Simulation summary

Pt on Si's site next to interstitial F in diamond cubic Si (space group Fd-3m) (charge 0, spin 1/2, about Cs symmetry, nucleus: Si with 1 F at 1.85 Å, 1 Pt at 2.25 Å and 2 Si at 2.34 Å, 2.25 Å from the atom with the most spin) was studied in HSE06 hybrid DFT (remark: sensitive to the k-mesh; the isotropic part lacks core polarization), where its weakest principal silicon-29 hyperfine coupling equals 18.8 MHz, its intermediate-magnitude principal value of the ²⁹Si hyperfine tensor equals 22.0 MHz and its ²⁹Si principal hyperfine coupling constant of largest magnitude equals 23.0 MHz.
Within HSE06 hybrid DFT, a C-site vacancy next to an As-on-Si substitution (VC–AsSi) in 4H-silicon carbide (4H polytype, charge 0, spin 1/2, on the hexagonal site of Si and the quasi-cubic site of C, about Cs symmetry, nucleus: Si with 4 C at 1.88 to 1.89 Å, 3.05 Å from the atom with the most spin) (remark: the isotropic part lacks core polarization) is found to have a weakest principal silicon-29 hyperfine coupling of -23.6 MHz, an intermediate-magnitude principal value of the ²⁹Si hyperfine tensor of -23.8 MHz and a ²⁹Si principal hyperfine coupling constant of largest magnitude of -32.3 MHz.
Within HSE06 hybrid DFT, a vacancy of Ge next to a vacancy of Si in zinc-blende SiGe (space group F-43m) (an ordered alloy, charge +1, spin 1/2, about Cs symmetry, nucleus: Si with 3 Ge at 2.39 to 2.40 Å, with the most spin) (remark: the isotropic part lacks core polarization) is found to have a weakest principal silicon-29 hyperfine coupling of -230 MHz, an intermediate-magnitude principal value of the ²⁹Si hyperfine tensor of -231 MHz and a ²⁹Si principal hyperfine coupling constant of largest magnitude of -371 MHz.
Within HSE06 hybrid DFT, a Si-site vacancy next to a N-site vacancy (VSi–VN) in β-silicon nitride (charge +1, spin 1, on the N site with 3 Si at a mean 1.73 Å, about C1 symmetry, nucleus: Si with 4 N at 1.71 to 1.74 Å, 3.25 Å from the atom with the most spin, mean of 2 alike) (remark: the isotropic part lacks core polarization) is found to have a weakest principal silicon-29 hyperfine coupling of 13.8 MHz, an intermediate-magnitude principal value of the ²⁹Si hyperfine tensor of 15.7 MHz and a ²⁹Si principal hyperfine coupling constant of largest magnitude of 15.9 MHz.
Within HSE06 hybrid DFT, a Si-site vacancy next to a N-site vacancy (VSi–VN) in sinoite (disilicon dinitride oxide) (charge +1, spin 1, about C1 symmetry, nucleus: Si with 2 O at 1.63 to 1.64 Å and 2 N at 1.72 to 1.93 Å, part of the defect, 3.31 Å from the atom with the most spin) (remark: the isotropic part lacks core polarization) is found to have a weakest principal silicon-29 hyperfine coupling of -6.10 MHz, an intermediate-magnitude principal value of the ²⁹Si hyperfine tensor of -7.10 MHz and a ²⁹Si principal hyperfine coupling constant of largest magnitude of -11.4 MHz.
Within HSE06 hybrid DFT, a Mg-on-Si substitution next to a C-on-Si substitution (MgSi–CSi) in quartz (silica) (space group P3221, trigonal) (charge -1, spin 1/2, about C1 symmetry, nucleus: Si with 4 O at 1.56 to 1.65 Å, 4.66 Å from the atom with the most spin) (remark: the isotropic part lacks core polarization) is found to have a weakest principal silicon-29 hyperfine coupling of -0.85 MHz, an intermediate-magnitude principal value of the ²⁹Si hyperfine tensor of -0.98 MHz and a ²⁹Si principal hyperfine coupling constant of largest magnitude of -1.65 MHz.
An Al-site vacancy next to a Si-on-Al substitution (VAl–SiAl) in alpha-alumina (charge +1, spin 3/2, about C3 symmetry, nucleus: Si with 6 O at 1.77 to 1.87 Å, part of the defect, 3.8 Å from the atom with the most spin) was studied in HSE06 hybrid DFT (remark: the ground state is unsure; the isotropic part lacks core polarization), where its weakest principal silicon-29 hyperfine coupling equals 0.30 MHz, its intermediate-magnitude principal value of the ²⁹Si hyperfine tensor equals 0.78 MHz and its ²⁹Si principal hyperfine coupling constant of largest magnitude equals 0.78 MHz.